DFT results

According to r²SCAN, Cu2FeInSe4 [P-4m2] has a modulus of rigidity (G) of 22 GPa and an elastic modulus (E) of 60 GPa.

At the r²SCAN level, yttrium oxyselenide [I4/mmm] shows a net magnetic moment μ of 0.00 μB per atom.

At the G0W0 from r2SCAN level, chalcopyrite zinc silicon arsenide shows a hole complexity factor (G0W0) of 0.9, a G0W0 hole effective mass along the lightest direction of 0.29 m_0, a G₀W₀ quasiparticle hole mass in the direction of largest mass of 0.41 m_0, an assured p-type complexity factor calculated with G0W0 of 0.9 and an assured m*_DOS,h (G₀W₀) of 0.33 m_0.

According to r²SCAN, PdZn3 [I4/mmm] has a net magnetic moment μ of 0.00 μB per atom.